{"formula": "chalcopyrite LiInTe2", "sg": "I-42d", "xc": "r2SCAN+rVV10", "ΔEf [eV per atom]": -0.75}
{"formula": "Ti2VPt5", "sg": "Ibam", "xc": "r²SCAN", "ΔEf [eV per atom]": -0.88}
{"formula": "CuMg2GaS4", "sg": "I-4", "xc": "r²SCAN", "ΔEf [eV per atom]": -1.16}
{"formula": "TiV2O6", "sg": "Cm", "xc": "r2SCAN+U", "ΔEf [eV per atom]": -2.65}
{"formula": "In3AlAs4", "sg": "P-43m", "xc": "r2SCAN+rVV10", "ΔEf [eV per atom]": -0.16}
{"formula": "ScCo3B2", "sg": "P6/mmm", "xc": "r²SCAN", "ΔEf [eV per atom]": -0.46}
{"formula": "Nd6SbO12", "sg": "R-3", "xc": "r²SCAN", "ΔEf [eV per atom]": -3.20}
{"formula": "Ba2TeF2", "sg": "I4/mmm", "xc": "r²SCAN", "ΔEf [eV per atom]": -3.37}
{"formula": "Rh7In", "sg": "Fm-3m", "xc": "r²SCAN", "ΔEf [eV per atom]": -0.10}
{"formula": "Mn5SiC", "sg": "Cmcm", "xc": "r²SCAN", "ΔEf [eV per atom]": -0.18}
{"formula": "Li4Ni3Co(PO4)4", "sg": "Pm", "xc": "r2SCAN+U", "ΔEf [eV per atom]": -2.27}
{"formula": "Al2SnO4", "sg": "Ama2", "xc": "r2SCAN+rVV10", "ΔEf [eV per atom]": -2.72}